Simulation summary

tetragonal titanium aluminide (P4/mmm), L10 structure, in uniaxial strain normal to (001), lateral lattice held | DFT-r2SCAN (remark: run without spin, though a magnetic state lies lower at the highest stress) | volume change at 1.2% tensile strain: 1.2 % | volume change at 3% tensile strain: 3.0 %